{"compound": "monoclinic HfO2", "space_group": "P2_1/c", "system": "niobium substitutional on hafnium next to a scandium substitutional on hafnium, charge -1, spin 1/2, about C1 symmetry, nucleus: Nb with 7 O at 1.96 to 2.28 Å, part of the defect and with the most spin", "method": "r2SCAN on HSE06 geometries", "remark": "transition-metal guests' couplings missed their lab check; the orbital term is left out, and may be large; in a test radical the isotropic part was over 25% off the all-electron value", "dipolar ⁹³Nb hyperfine coupling T (A∥ = A_iso + 2T) [MHz]": 103}